4H-SiC(0001), with one OH on each top Si atom, adsorbed product of the step O-H* + SiMe3(NMe2) → O-SiMe3* + HNMe2, coverage 1.02 per nm² by r2SCAN on r2SCAN+rVV10 geometries (remark: an idealized termination; the product may have lower forms) → change in vacuum level on adsorption (after minus before) -0.22 eV
one Co atom on free-standing pristine monolayer 1T-PtS2 by RPBE on r2SCAN+rVV10 geometries (remark: not checked against measurements; a trap on the path costs more to leave) → cross-layer diffusion barrier starting at the landing site 1.69 eV
hexagonal AlN (space group No. 186), As on Al's site at the prismatic stacking fault on (11-20), fault vector 1/2[1-101], defect charge q = 0 by DFT-r2SCAN (remark: not checked against measurements) → ΔE_seg (site adjacent to the fault plane, nearest position, negative = segregation favored) -0.975 eV
BN (space group F-43m), Mo on B's site by r2SCAN with HSE06 band edges (remark: less sure for a partly filled d or f shell; the host's gap may be too narrow) → trap level Et − Ev (+1/0) 4.02 eV, trap depth Ec − Et (+1/0) 1.77 eV, trap level Et − Ev (0/-1) 5.47 eV, trap depth Ec − Et (0/-1) 0.32 eV
adsorbed CH3CHCH2 on Hf/N-terminated HfN(100) by detailed balance with unit sticking on r2SCAN+rVV10//rev-vdW-DF2 (remark: the same calculation in rev-vdW-DF2 missed its lab check on binding energies; the program warned about an electronic state) → lg(k_des/s⁻¹) at T = 200 °C 2.2, lg(k_des/s⁻¹) at T = 300 °C 4.8, lg(k_des/s⁻¹) at T = 400 °C 6.6
substitutional defect F_Se in an unsupported 1T-ZrSe2 sheet one monolayer thick by rev-vdW-DF2 (remark: depends on the cell's size; a lower bound, as the guest's own compounds aren't counted; not checked against measurements) → formation energy of the neutral defect under Zr-rich conditions, with μ_F referenced to F2 gas -4.65 eV, formation energy of the neutral defect under Se-rich conditions, with μ_F referenced to F2 gas -2.70 eV
uncovered (110) face of tungsten, Hf atom (bonded to 4 I, and to 4 W of the surface) of intact adsorbed HfI4, adsorbed at an areal density of 0.88/nm² by r2SCAN ΔSCF on r2SCAN+rVV10 geometries (remark: its lab check passed, but had no case like this; partly dissociated, with a bond stretched by over 18%; its calibration, in a metal, may not carry over; less sure for a transition metal in a compound) → Fermi-referenced Hf 4f7/2 XPS binding energy calibrated to a single measured peak 15.01 eV
Si(100)-(2×1), with one OH and one H on each dimer, and every OH on the same side of the row, then modified (OH replaced by Cl: 3.4 per nm²), recoil ejection of SiCl from the surface, kick along the outward normal to the group SiCl as a whole, which has 3 Si-Si bonds to the surface and whose Si lies 1.95 Å below the highest atom, 1.18 nm² cell at 0 K, one trajectory after a recoil of 10.19 eV by r2SCAN molecular dynamics → restoring force on the SiCl group at t = 9.44 fs 3.52 eV/Å, restoring force on the SiCl group at t = 19.54 fs 4.86 eV/Å, restoring force on the SiCl group at t = 32.53 fs 3.84 eV/Å, restoring force on the SiCl group at t = 47.57 fs 1.94 eV/Å, restoring force on the SiCl group at t = 65.17 fs 1.70 eV/Å, restoring force on the SiCl group at t = 84.97 fs 1.24 eV/Å
gas-phase dissociative ionization e⁻ + SeCl(OEt) → Se(OEt)⁺ + Cl + 2 e⁻ by r2SCAN-D4//ωB97X-D3(BJ) (remark: not checked against measurements) → thermochemical reaction threshold ΔE(0 K) 11.14 eV
(2,4-dimethylpentadienyl)(ethylcyclopentadienyl)ruthenium adsorbed on bare Ru(0001), not dissociated, surface concentration 0.99E14 cm-2 by rev-vdW-DF2 (remark: the same calculation in r2SCAN+rVV10 missed its lab check; partly dissociated, with a bond stretched by over 18%) → energy of adsorption, negative when adsorption is favorable -2.31 eV
4-layer stack of InSe in AbbA BccB AbbA BccB stacking, stacking listed bottom to top, anions in uppercase, symmetric dual-gate doping, electronic temperature 300 K, fixed atomic positions, step = top minus bottom vacuum potential, both extrapolated to the midplane between the outermost atoms by rev-vdW-DF2 with spin-orbit coupling (remark: the same calculation in r2SCAN+rVV10 missed its lab check) → potential step ΔV at 3×10¹³ cm⁻² hole doping -6.7 mV, potential step ΔV at 1×10¹³ cm⁻² hole doping -7.6 mV, potential step ΔV at 0.3×10¹³ cm⁻² hole doping -8.3 mV, built-in potential step without free carriers -8.7 mV, electrostatic potential step at ne = 0.3×10¹³ cm⁻² -8.5 mV, electrostatic potential step at ne = 1×10¹³ cm⁻² -8.0 mV
a-HfO2 slab with 6.7 surface OH per nm², reaction C2H3O2* + H2 → AcOH + H* at a full inhibitor layer of acetic acid (bound by AcOH + OH* → C2H3O2* + H2O; 6.7 per nm²), cell footprint 1.19 nm² by optB88-vdW//r2SCAN+rVV10 (remark: r2SCAN+rVV10 missed its lab check on layers' densities and losses; one patch of a glass that a learned potential made) → reaction energy to the adsorbed products, relative to the separated reactants 1.78 eV, reaction energy from the separated reactants to the separated products 2.53 eV, energy required to desorb the gaseous product 0.75 eV
O vacancy with added 2 F near the interface of HfO2 on Si(001), 0.3 Å into the amorphous HfO2 from interface 1, the upper (001) face of Si against HfO2 by DFT-HSE06 (remark: one site in one model) → total spin magnetization in charge state 0 0.00 Bohr magnetons
adsorbed AlH2Br on Al/Sc-terminated Al3Sc(111) by r2SCAN+rVV10//rev-vdW-DF2 (remark: the same calculation in rev-vdW-DF2 missed its lab check; some starts fell apart, so it may be short-lived) → Ead (negative = bound) -1.92 eV, formation energy w.r.t. Al(s) + HBr(g) + H2(g) -2.02 eV
an O vacancy in a stack of amorphous HfO2 between TiN(001) electrodes, 6.2 Å from the electrode's outer plane at interface 1, in the amorphous HfO2, at a site bonded to 3 Hf, 8.6×10¹³ per cm² by LAK (remark: one site in one model) → defect charge state with EF aligned to the electrode Fermi level 2 e, number of electrons transferred from the defect to the electrode (Bader) 0.90
amorphous InGaZnO4 of low density (5.24 g/cm³), Zn atom (bonded to 5 O; 3.78 Å from the defect) at interstitial H (charge -1; as a hydroxyl; nearest metals Ga at 2.5 Å, In at 2.6 Å, In at 2.8 Å, In at 2.8 Å and In at 3.1 Å) by DFT-r2SCAN (remark: such values missed their lab check; a learned potential made the glass; metals trap two of the electrons, and in HSE06 such forms are almost never as stable as charge +1) → ⁶⁷Zn NMR quadrupolar coupling parameter C_Q 18.6 MHz, quadrupole asymmetry parameter η 0.85